extra H atom at an interstitial site near the amorphous HfO2/amorphous In3GaZn2O8 interface, charge-dependent bonding (+1: 1 Hf + 1 O, -1: 2 Hf), 5.6 Å within a-HfO2 from interface 2 | r2SCAN meta-GGA (remark: one site in one model; shallow levels aren't counted) | stable charge across the gap of amorphous In3GaZn2O8 1 e